Crystal, Case, Method, Remark, Result
"dried non-crystalline SiO2 with strained, surface-exposed Si and free OH at an areal density of 1.4 nm⁻²", "C atom (in C5HF6O2; bonded to 3 F and C; C-F 1.33 to 1.35 Å, C-C 1.52 Å) of reacted hexafluoroacetylacetone (enol) (split into C5HF6O2 (on Si) and H (on O)), coverage 0.69 × 10¹⁴ cm⁻²", HSE06 ΔSCF on r2SCAN+rVV10 geometries, "its lab check passed, but had no case like this; one small patch, and a learned potential made the glass; the surface is metastable, as it has a lower form; other products may be lower", C 1s XPS peak position on a binding-energy scale zeroed at the adsorbate-free surface's vacuum level and calibrated with one measured line 298.71 eV
"Si(100)-(2×1), with one Cl on each dimer atom", "C atom (in C3H6O2; bonded to 3 H and C) of reacted EtCOOH (inserted into a surface Si-Si bond), coverage 0.85 per nm²", r2SCAN ΔSCF on r2SCAN+rVV10 geometries, other products may be lower, C 1s XPS peak position on a binding-energy scale zeroed at the adsorbate-free surface's vacuum level and calibrated with one measured line 290.23 eV
β-Si3N4 (0001) facet functionalized with NH2 at 6.0/nm² and NH at 6.0/nm², "C atom (bonded to 3 H and C; one of 2 alike) of intact adsorbed AlMe2(OiPr), coverage 0.67 × 10¹⁴ cm⁻²", HSE06 ΔSCF on r2SCAN+rVV10 geometries, "its lab check passed, but had no case like this", C 1s XPS peak position on a binding-energy scale zeroed at the adsorbate-free surface's vacuum level and calibrated with one measured line 288.46 eV
gaseous bis(acetylacetonato)zinc (Zn(acac)2), "C atom (bonded to 3 H and C; one of 4 alike), isolated molecule", r2SCAN ΔSCF on r2SCAN+rVV10 geometries, "its lab check passed, but lacked some of these elements", "C 1s CEBE (vs. vacuum, calibrated to one measured line) 290.62 eV; C 1s core-level shift with respect to C bound to 4 H atoms in gaseous CH4 -0.22 eV; initial-state C 1s chemical shift referenced to C bonded to 4 H atoms in the free CH4 molecule 0.55 eV; screening contribution to the C 1s binding energy shift with respect to C bound to 4 H atoms in gaseous CH4 -0.77 eV"
adsorbate-free Mo (110) facet, "C atom (bonded to 3 H and C; one of 2 alike) of intact adsorbed AlMe2(OiPr), coverage 0.89 × 10¹⁴ cm⁻²", RPBE ΔSCF on r2SCAN+rVV10 geometries, "its lab check passed, but had no case like this; at best metastable, as a reacted form is lower", C 1s XPS peak position on a Fermi-referenced binding-energy scale calibrated with one measured line 284.93 eV
gaseous triethoxoaluminium (Al(OEt)3), "C atom (bonded to 3 H and C; one of 3 alike), single molecule in vacuum", HSE06 ΔSCF on r2SCAN+rVV10 geometries, "its lab check passed, but lacked some of these elements", "C 1s CEBE (vs. vacuum, calibrated to one measured line) 290.52 eV; C 1s core-level shift with respect to C bound to 4 H atoms in gaseous CH4 -0.32 eV"
clean RuAl(110), "C atom (bonded to 2 O and C, and to Ru of the surface) of intact adsorbed CF3COOH, coverage 1.00 × 10¹⁴ cm⁻²", RPBE ΔSCF on r2SCAN+rVV10 geometries, "its lab check passed, but had no case like this", C 1s XPS peak position on a Fermi-referenced binding-energy scale calibrated with one measured line 286.90 eV
adsorbate-free Ru (0001) facet, "C atom (bonded to H and 2 C) of intact adsorbed pyridine, coverage 0.99 × 10¹⁴ cm⁻²", RPBE ΔSCF on r2SCAN+rVV10 geometries, "its lab check passed, but had no case like this", C 1s XPS peak position on a Fermi-referenced binding-energy scale calibrated with one measured line 284.53 eV
Si-terminated bare CoSi2(111) surface (outermost trilayer Si-Co-Si), "C atom (in C6H16NSi; bonded to H, N and 2 C; one of 2 alike) of reacted SiH3(NiPr2) (split into C6H16NSi (on Co and Si) and H (on Co and Si)), coverage 0.91 × 10¹⁴ cm⁻²", RPBE ΔSCF on r2SCAN+rVV10 geometries, "its lab check passed, but had no case like this; other products may be lower", C 1s XPS peak position on a Fermi-referenced binding-energy scale calibrated with one measured line 285.42 eV
pristine α-Al2O3(0001), "C atom (in C6H18N3Zr; bonded to 3 H and N; C-N 1.47 Å; one of 5 alike) of reacted ZrCp(NMe2)3 (split into C6H18N3Zr (on Al and O) and C5H5 (on Al)), coverage 0.73 × 10¹⁴ cm⁻²", PBEsol ΔSCF on r2SCAN+rVV10 geometries, "its lab check passed, but had no case like this; other products may be lower", C 1s XPS peak position on a binding-energy scale zeroed at the adsorbate-free surface's vacuum level and calibrated with one measured line 290.85 eV
"bare diamond(100), with symmetric dimers (2×1)", -, PBEsol ΔSCF on r2SCAN+rVV10 geometries, -, "interior C 1s BE (depth ≈ 3 Å, vs. E_vac, one-point calibration to experiment) 291.06 eV"
bare monoclinic HfO2(-111), "C atom (bonded to 2 H, O and C) of intact adsorbed EtOH, coverage 0.76 per nm²", r2SCAN ΔSCF on r2SCAN+rVV10 geometries, "its lab check passed, but had no case like this", C 1s XPS peak position on a binding-energy scale zeroed at the adsorbate-free surface's vacuum level and calibrated with one measured line 291.89 eV
bare TiN(100), "C atom (in C8H10O2Ru; bonded to 3 C and Ru; one of 2 alike) of the adsorbed product of the step Ru(dmbd)(CO)3 → Ru(dmbd)(CO)2* + CO* (dmbd = 2,3-dimethylbutadiene), coverage 0.86 per nm²", RPBE ΔSCF on r2SCAN+rVV10 geometries, "its lab check passed, but had no case like this; the product may have lower forms; a charge-transfer final state, so the main line may lie higher", C 1s XPS peak position on a Fermi-referenced binding-energy scale calibrated with one measured line 284.98 eV
amorphous InGaZnO4 bearing 6.9 OH groups per square nanometer, "C atom (in C2H5Zn; bonded to 2 H, C and Zn) of the adsorbed product of the step O-H* + ZnEt2 → O-ZnEt* + C2H6, coverage 0.86 × 10¹⁴ cm⁻²", HSE06 ΔSCF on r2SCAN+rVV10 geometries, "its lab check passed, but had no case like this; one small patch, and a learned potential made the glass; the surface is metastable, as it has a lower form; the product may have lower forms", C 1s XPS peak position on a binding-energy scale zeroed at the adsorbate-free surface's vacuum level and calibrated with one measured line 288.68 eV
hydroxylated (001) face of anatase-phase TiO2 bearing 4.7 terminal OH groups per square nanometer, "C atom (in C2H5Zn; bonded to 2 H, C and Zn) of the adsorbed product of the step O-H* + ZnEt2 → O-ZnEt* + C2H6, coverage 0.78 × 10¹⁴ cm⁻²", PBEsol ΔSCF on r2SCAN+rVV10 geometries, "its lab check passed, but had no case like this; the real surface's full reconstruction is left out; the product may have lower forms", C 1s XPS peak position on a binding-energy scale zeroed at the adsorbate-free surface's vacuum level and calibrated with one measured line 289.06 eV
adsorbate-free Ir (111) facet, "C atom (in CH3; bonded to 3 H, and to 2 Ir of the surface; one of 2 alike) of reacted SiMe3(NHSiMe3) (split into C4H13NSi2 (on Ir) and 2 × CH3 (on Ir)), coverage 0.98 × 10¹⁴ cm⁻²", r2SCAN ΔSCF on r2SCAN+rVV10 geometries, "its lab check passed, but had no case like this; other products may be lower", C 1s XPS peak position on a Fermi-referenced binding-energy scale calibrated with one measured line 284.45 eV